amorphous In-Ga-Zn-O (In:Ga:Zn = 2:1:2), O atom (neighbours Zn at 2.00 Å (which has 4 O), Zn at 2.02 Å (4 O), In at 2.18 Å (5 O), In at 2.25 Å (6 O); 2.7 Å from the defect) at an O vacancy (charge 0; the missing O was bonded to 2 Ga and 1 Zn; nearest metals Ga at 1.4 Å, Ga at 1.7 Å, Zn at 2.0 Å, Zn at 3.0 Å and In at 3.2 Å), broadening of 1 eV, energy axis shifted so the ZnO peak matches experiment
functional: r2SCAN with a full core hole
remark: such values missed their lab check; a learned potential made the glass
oxygen K-edge XAS onset (0.25 Mb cross-section threshold): 531.92 eV
normalized first moment of the O K-edge XAS spectrum over 528–548 eV: 538.13 eV
X-ray absorption peak energy Ep (O K edge, 1st of 2 peaks): 533.5 eV
position of the 2nd of 2 oxygen K-edge absorption peaks: 537.9 eV

(336̄4)[11̄00] symmetric tilt grain boundary in hcp Ru
functional: RPBE
remark: the same calculation in r2SCAN missed its lab check; a lower structure may exist; may depend on the cell's size
interfacial energy of the grain boundary: 1.939 J/m²

Co in place of one Al atom in the top plane of the Al(111) surface
functional: r2SCAN+rVV10 on rescaled rev-vdW-DF2 geometries
remark: the same calculation in rev-vdW-DF2 missed its lab check on pure metals; a lower magnetic state may have been missed; reference state: a lower magnetic state may have been missed
segregation energy ΔE_seg referenced to a like site 4.7 Å beneath the surface (negative values favour this site): 0.28 eV

Gd-doped wurtzite GaN with Gd on 16.7% of cation sites, (0001) film, εxx = εyy = -3%, single SQS cell (Ga₄₀Gd₈N₄₈)
functional: r2SCAN+rVV10
mean in-plane Born effective charge of Ga (plane normal to c): 2.64 e
average Born effective charge of Ga along the c axis: 2.79 e
mean in-plane Born effective charge of Gd (plane normal to c): 3.29 e
average Born effective charge of Gd along the c axis: 3.44 e
mean in-plane Born effective charge of N (plane normal to c): -2.75 e
average Born effective charge of N along the c axis: -2.90 e

alpha-Al₂O₃ (R3̄c), (v_{Al} + Si_{Al}) complex, charge +1, spin 3/2, about C3 symmetry, nucleus: Al with 6 O at 1.85 to 1.96 Å, 4.0 Å from the atom with the most spin, mean of 3 alike
functional: PBEsol on HSE06 geometries
remark: the ground state is unsure
²⁷Al quadrupolar coupling constant: 3.03 MHz
Voronoi atomic spin population ρ: 0.007 electrons

amorphous In-Ga-Zn oxide (In:Ga:Zn = 5:1:3), O atom (bonded to 2 In, 1 Ga and 1 Zn; 3.92 Å from the defect) at interstitial H (charge -1; as a hydroxyl; nearest metals In at 2.5 Å, In at 2.6 Å, In at 2.6 Å, In at 2.7 Å and Zn at 3.4 Å)
functional: r²SCAN
remark: not checked against measurements; a learned potential made the glass; it may ionize in a larger cell; metals trap two of the electrons, and in HSE06 such forms are almost never as stable as charge +1; includes a lasting rearrangement of the glass; without the cell's charged background, about 0.2 eV higher per unit of positive charge; with the core hole its sign may differ
O 1s binding energy shift in the initial-state approximation, relative to the O mean in the pristine film: 0.28 eV
defect-induced initial-state shift in the O 1s binding energy of the same atom: 0.41 eV

a-InGaZnO₄ at a low density of 5.24 g/cm³, In atom (bonded to 5 O at 2.06 to 2.26 Å), quenched sample no. 2, free of defects
functional: LAK on r2SCAN geometries
remark: such values missed their lab check, which had only other elements; a learned potential made the glass
¹¹⁵In C_Q: 224 MHz

quartz (SiO₂) (P3₂21), (N_{O} + Mg_{Si}) complex, charge +2, spin 1/2, about C1 symmetry, nucleus: N with 2 O at 1.31 to 1.47 Å, part of the defect and with the most spin
functional: r2SCAN on HSE06 geometries
¹⁴N NQCC: 5.52 MHz
Voronoi atomic spin population ρ: 0.760 electrons

polar orthorhombic (Pca21) HfO₂ with Sn on 6.25% of the cation sites, zero stress, single Hf₃₀Sn₂O₆₄ SQS, homogeneous polarization switching via Pbcm, O ions crossing the cation planes
functional: HSE06 on r2SCAN+rVV10 geometries
theoretical bandgap energy (at the transition state): 5.49 eV

GaN, Sb_{N}, net spin moment: 2 μB for charge +2, 1 μB for charge +1
functional: DD-r2SCAN
remark: the spin is unsure
generalized coordinate change ΔQ, charge states +2/+1: 1.79 amu^½ Å
largest shift in atomic position between the relaxed +2 and +1 charge states: 0.10 angstrom

gas-phase reaction Se(NMe2)2 + H2O → Se(NMe2)(OH) + HNMe2
functional: r2SCAN-D4//ωB97M-V
remark: not checked against measurements; the barrier from the reactants' complex may be much higher
ΔH‡ (298 K), one step, relative to separated reactants: 109.1 kJ/mol

isolated neutral Rh–W diatomic system, lowest state found, E(AB) − E(A) − E(B)
functional: scalar-relativistic LDA
remark: not checked against measurements; lacks spin-orbit coupling, which matters here
interaction potential at an internuclear distance of 1.1 Å: 132.2 eV
interaction potential at an internuclear distance of 1.2 Å: 77.38 eV
interaction potential at an internuclear distance of 1.3 Å: 43.65 eV
interaction potential at an internuclear distance of 1.4 Å: 22.90 eV
interaction potential at an internuclear distance of 1.5 Å: 10.24 eV
interaction potential at an internuclear distance of 1.6 Å: 2.654 eV

clean Mo(110), reaction Mo(CO)6 → Mo(CO)6* (between the inhibitors) at a full inhibitor layer of pyridine (bound by pyridine → C5H4N* + ½ H2; 4.6 per nm²), less one molecule per cell,, 1.54 nm² of surface per supercell
functional: r2SCAN+rVV10
remark: not checked against measurements; other bonds change too
energy change of reaction from isolated reactants to adsorbed products: -2.07 eV

cubic Cu (Fm3̄m), In solute atom at the (111) surface, hcp-site indium adatoms on the 11.7 Å wide terraces of non-reconstructed vicinal (332), spaced 7.6 Å apart parallel to the close-packed B step with triangular microfacets
functional: GGA-PBEsol
remark: converged only to about 0.04 eV
WF shift vs. the pristine surface: -0.40 eV

amorphous In-Ga-Zn oxide (In:Ga:Zn = 3:2:1), In atom (neighbours O at 2.13, 2.17, 2.25, 2.32 and 2.34 Å; nearest metal Ga at 3.08 Å; 2.16 Å from the defect) with the most spin in its sphere at an O vacancy (charge +1; the missing O was bonded to 1 In, 1 Ga and 1 Zn; nearest metals In at 2.2 Å, Ga at 2.5 Å, Zn at 2.6 Å, Zn at 2.7 Å and In at 3.4 Å)
functional: r²SCAN
remark: not checked against measurements; a learned potential made the glass; it may ionize in a larger cell; this method's Ga and In couplings were 30 to 70% too small in two measured radicals; the isotropic part lacks core polarization; this form is never the stable one in HSE06
¹¹⁵In Fermi contact hyperfine coupling: 3406 MHz
¹¹⁵In hyperfine interaction along the principal axis of weakest coupling: 3370 MHz
¹¹⁵In HFCC (intermediate-magnitude principal component): 3372 MHz
¹¹⁵In HFCC (largest-magnitude principal component): 3475 MHz

MoSi₂, [11̄0]-oriented step edge on the (110) face, C11b structure, unreconstructed, one layer high, from the vicinal (2 2 -1) surface with terraces 15.6 Å wide, lowest-energy edge termination in PBEsol at midway chemical potentials, whose least coordinated atom is Si with 5 neighbours, with 1 more Si atom per period than the crystal and its terraces would have
functional: RPBE on rescaled PBEsol geometries
remark: the same calculation in r2SCAN+rVV10 missed its lab check
ledge energy per edge period with μ at the mean of its pure-element bounds: 183 meV
E_step per unit length (μ midway between the pure-element limits): 40.1 meV/Å
step formation energy per period in the Mo-rich limit (μ_Mo of pure Mo): 533 meV
step formation energy per period in the Si-rich limit (μ_Si of pure Si): -166 meV

m-HfO₂, (v_{O} + In_{Hf}) complex, charge 0, spin 1/2, on the O site with 3 Hf at a mean 2.08 Å, about C1 symmetry, nucleus: Hf with 6 O at 1.99 to 2.22 Å, 3.26 Å from the atom with the most spin
functional: HSE
remark: this charge is never the stable one
Voronoi atomic spin population ρ: 0.105 electrons
atomic s spin population ρs (PAW sphere): 0.002 electrons
net p-electron spin within the atom's projector augmented-wave sphere: 0.003 electrons
d-projected spin magnetization within the atom's PAW sphere: 0.036 electrons

clean Co(0001), reaction [C6H5N]H* + MoO2Cl2 → [C6H5N]MoO2Cl* + HCl at a full inhibitor layer of aniline (bound by aniline → C6H6N* + ½ H2; 2.0 per nm²), 1.47 nm² surface unit cell, gas-phase pressure of 10 Pa
functional: transition-state theory on optB88-vdW//r2SCAN+rVV10
remark: not checked against measurements; the separated products may be too high; with estimated vibrations
Arrhenius desorption energy E_des of the gaseous product, T = 400 °C: 0.35 eV
log10 k in s⁻¹ for the product desorption step at 400 °C: 12.4

Σ27 (115)[1-10] symmetric tilt grain boundary in rock-salt MgO
functional: HSE
remark: from thin grains and few k-points, so it can be tenths of an eV off; the two grains' band edges are offset, which narrows the gap
theoretical energy gap Eg: 4.84 eV
highest occupied eigenvalue relative to the bulk VBM: 0.00 eV
lowest unoccupied level minus the bulk CBM: -1.53 eV

clean 2×1-reconstructed Si(001) surface, band of the umbrella of CH3 bonded to Si (one mode per cell) at the reacting site after the step SiH3CH3(g) → SiH2CH3* + H* (at neighbouring atoms of two dimers in one row (bare Ge and bare Ge)), computational cell 2.4 nm² in area
functional: rev-vdW-DF2
remark: not checked against measurements; the product may have lower forms
surface-normal component of the infrared intensity per cell: 1.8 km/mol

atomic H adsorbed on bare wurtzite ZnO(10-10), coverage 0.75 per nm²
functional: r2SCAN+rVV10
remark: a self-trapped state could be lower; the gap nearly closes, so it's sensitive to the cell and method
shortest interfacial H-O bond, adsorbate H to substrate O: 0.96 angstrom

bare W(110), reaction SiH(NMe2)3 → Si(NMe2)3* + H* (SiH(NMe2)3 = tris(dimethylamino)silane) at a full inhibitor layer of aniline (bound by aniline → C6H6N* + ½ H2; 2.0 per nm²), 1.48 nm² cell, gas at 10 Pa
functional: transition-state theory on optB88-vdW//r2SCAN+rVV10
remark: not checked against measurements; with estimated vibrations
common logarithm of the rate coefficient for the reverse process (per second) at 250 °C: 8.8
log10 of the reactive uptake coefficient at 250 °C: -5.4

amorphous Si₅₂N₅₆H₁₆ (a model of Si-rich SiN:H at 13 at.% H concentration), reaction Si-N + HF → Si-F + H-N of one molecule with one Si-N bond, cleavage of one typical 1.71 Å bond between the attacked Si (bonded to 1 H, 3 N) and N (bonded to 3 Si, at 115° and 118° to the cleaved bond)
functional: r2SCAN on r2SCAN+rVV10 geometries
remark: not checked against measurements; the glass is a bond-switching model
energy of the pre-reaction complex relative to the gas-phase molecule and the bare glass: 0.09 eV

the gas-phase dissociative ionization e⁻ + GeF3Br → GeF2Br + F⁺ + 2 e⁻
functional: PBE0-D3(BJ)//ωB97X-D3(BJ)
remark: not checked against measurements
Eth (thermochemical, 0 K): 22.41 eV

reaction Co(CO)(NO)(OH₂)(g) + e⁻ → Co(CO)(OH₂)⁺(g) + NO⁻(g) + e⁻
functional: CCSD(T)//ωB97X-D3(BJ)
remark: not checked against measurements; some of this molecule's thresholds have a large triples correction
Eth (thermochemical, 0 K): 8.03 eV

trigonal NiCuSb₂ (P3̄m1), single-crystalline, (0001) top surface, in-plane current with I ⟂ [112̄0], specularity parameter p = 0 at all surfaces
functional: r2SCAN + a Boltzmann size-effect model
remark: not checked against measurements; its bulk resistivity comes from a calculation that missed its lab check
electrical resistivity as a 5 nm thin film at 295 K: 18.3 μΩ cm
electrical resistivity as a 10 nm thin film at 295 K: 13.2 μΩ cm
electrical resistivity as a 20 nm thin film at 295 K: 10.5 μΩ cm

monoclinic HfO2(010) between W(110) electrodes with 5.6 more O per nm², O atom (bonded to 3 W at 2.21 to 2.40 Å and 2 Hf at 2.29 to 2.36 Å; 1.5 Å into the monoclinic HfO2(010) from the electrode's outer plane) in a stack
functional: PBEsol ΔSCF on r2SCAN geometries
remark: atoms' shifts narrowly missed their lab check; one small model of the interface; the oxide's binding energies are probably too high
O 1s CEBE (zero at EF, scale calibrated to one measured line): 531.40 eV

amorphous In-Zn oxide (In:Zn = 1:2), In atom (bonded to 6 O; 3.40 Å from the defect) at an O vacancy holding two H (charge 0; as two H on metals; the missing O was bonded to 4 In; nearest metals In at 2.3 Å, In at 2.6 Å, In at 2.6 Å, In at 2.8 Å and Zn at 3.0 Å)
functional: HSE06 on r2SCAN geometries
remark: such values missed their lab check, which had only other elements; a learned potential made the glass
¹¹⁵In C_Q: 299 MHz

amorphous WO₃ with 4.1 OH/nm² (model of the native oxide on W), reaction O-[C3H9Si]* + MoO2Cl2 → O-MoOCl2(O[C3H9Si])* at a full inhibitor layer of (dimethylamino)trimethylsilane (bound by SiMe3(NMe2) + H* → SiC3H9* + C2H7N; 2.7 per nm²), 1.46 nm² of surface per supercell
functional: rev-vdW-DF2//r2SCAN+rVV10
remark: not checked against measurements; one patch of a glass that a learned potential made
TS energy relative to separated reactants: 1.50 eV
activation barrier from the adsorbed state: 1.84 eV
energy change of reaction from isolated reactants to adsorbed products: 0.03 eV

Al(N(CH₃)₂)2 + TiI₄ → Al(N(CH₃)₂)2I + TiI₃ (all species adsorbed, γ-TiAl(110), Al termination)
functional: r2SCAN+rVV10//rev-vdW-DF2
remark: this method puts whole depositions too far uphill; the energy of spin polarization is rev-vdW-DF2's; an adsorbed state has a lower form, perhaps behind a barrier; the slab's lower magnetic state isn't used
ΔE of reaction with adsorbates at infinite separation: -1.81 eV

splitting of Ta(CH₃)₂Cl* into Ta(CH₃)Cl* and CH₃* on the Al₃Ta(110) surface with aluminum as the outermost layer
functional: harmonic transition-state theory on RPBE//rev-vdW-DF2
remark: the saddle is mainly another motion than the bond's breaking
log10 of the rate constant of the forward reaction in s⁻¹ at 200 °C: 9.5
log10 of the rate constant of the forward reaction in s⁻¹ at 300 °C: 10.2
log10 of the rate constant of the forward reaction in s⁻¹ at 400 °C: 10.7
log10 of the reverse reaction rate per site in s⁻¹ at unit coverages and 300 °C: 6.5

substitutional Zn on the Mo site in freestanding 2H-MoS₂ monolayer
functional: dielectric-dependent range-separated hybrid r2SCAN
remark: such values missed their lab check
trap level Et − Ev (+/0): 0.55 eV
trap depth Ec − Et (+/0): 2.20 eV
(+1/0) charge transition level relative to the vacuum level: -6.11 eV
trap level Et − Ev (0/-): 1.44 eV
trap depth Ec − Et (0/-): 1.31 eV
(0/-1) charge transition level relative to the vacuum level: -5.22 eV